Simulation summary

1. Cu-Al compound Cu₂Al₃ (No. 164), (11-20) face: r2SCAN electron work function 4.56 eV
2. Sc-Rh-Al compound Sc₆Rh₂Al (No. 71), (110) face: r2SCAN electron work function 3.57 eV
3. palladium telluride (Pd₅Te₂) (No. 12), (20-1) face: r2SCAN electron work function 4.75 eV
4. body-centered tetragonal indium(103) surface: r2SCAN electron work function 3.97 eV; vs experimental value: In (I4/mmm): work function 4.09 eV (polycrystal, photoelectric effect)
5. tungsten nickel silicide (WNiSi) (No. 62), (012) face, no spin: r2SCAN electron work function 4.66 eV
6. TaRuPd2 (I4/mmm), (111) surface: r2SCAN electron work function 4.56 eV
7. hafnium tungsten oxide (HfWO₄) (No. 65), (010) face: r2SCAN electron work function 3.57 eV
8. Fe-Ni compound Fe₄Ni₃ (No. 2), (221) face: r2SCAN electron work function 4.89 eV
9. body-centered cubic vanadium(211) surface: r2SCAN electron work function 3.95 eV; vs experimental value: V (Im-3m): work function 4.1 eV
10. lanthanum rhodium oxide (La₃RhO₆) (No. 148), (21-31) face: r2SCAN electron work function 3.80 eV
11. CN₅Ti₆(10-1) surface (No. 12): r2SCAN electron work function 2.94 eV
12. hafnium zirconium oxide (HfZr₂O) (No. 15), (001) face: r2SCAN electron work function 4.15 eV
13. YRe2 (P63/mmc), (10-11) surface: r²SCAN+rVV10 electron work function 3.16 eV
14. lanthanum silver nitride (La₃AgN) (No. 63), (011) face: r2SCAN electron work function 2.72 eV
15. In2SbSe (P4/mmm), (110) surface: PBEsol electron work function 4.36 eV
16. Hf-Re compound Hf₃Re (No. 71), (001) face: PBEsol electron work function 2.90 eV
17. ZrRhGe (Pnma), (101) surface: r2SCAN electron work function 3.74 eV
18. La-Ni-In compound La₂Ni₂In (No. 55), (110) face, no spin: r2SCAN electron work function 3.31 eV
19. tantalum germanide (Ta₂Ge) (No. 140), (111) face: r2SCAN electron work function 4.08 eV
20. ordered TiGe₁.₅Si₀.₅(113) surface (No. 51): r2SCAN electron work function 4.49 eV
21. scandium cobalt carbide (Sc₃CoC₄) (No. 71), (100) face: r2SCAN electron work function 3.67 eV
22. yttrium sulfide (Y₅S₇) (No. 12), (20-3) face: r²SCAN+rVV10 electron work function 3.89 eV
23. niobium(III) oxide (Nb₂O₃) (No. 15), (100) face: r2SCAN electron work function 4.10 eV
24. Sc-Co-In compound Sc₁₂Co₆In (No. 204), (321) face: r2SCAN electron work function 3.56 eV
25. nickel platinum silicide (Ni₇PtSi₈) (No. 2), (-111) face, no spin: r²SCAN+rVV10 electron work function 4.74 eV
26. palladium zinc silicide (Pd₄ZnSi) (No. 62), (102) face: RPBE electron work function 4.39 eV
27. thorium nickel silicide (ThNi₅Si₃) (No. 62), (001) face, no spin: r2SCAN electron work function 4.08 eV
28. Sc4AsTe3 (P63/mmc), (10-12) surface: r²SCAN+rVV10 electron work function 3.28 eV
29. Pt-Al-Sn compound Pt₆AlSn (No. 123), (112) face: r2SCAN electron work function 5.15 eV
30. Y2SnSb (Cmcm), (010) surface: r²SCAN+rVV10 electron work function 4.15 eV
31. Fe-Ni compound Fe₅Ni₇ (No. 12), (100) face: r2SCAN electron work function 4.61 eV
32. Gd-Pt compound Gd₃Pt (No. 62), (110) face: r2SCAN electron work function 3.29 eV